formula  space group  case  theory  remark  spin-up minus spin-down p occupation in the atom's PAW sphere [electrons]
alpha-quartz SiO2  P3221  point defect Y(Si), charge +1, spin 1, about C1 symmetry, nucleus: O with 2 Si at 1.61 Å, 2.6 Å from the atom with the most spin  hybrid DFT (HSE06)  a lower, rearranged state exists  0.018